Computed values

Cs2Li2SSe (P4mm) by PBEsol -> theoretical band gap 2.42 eV
BAl2N3 (Cc), biaxially strained by +1% in the (100) plane by LMBJ -> theoretical band gap 4.50 eV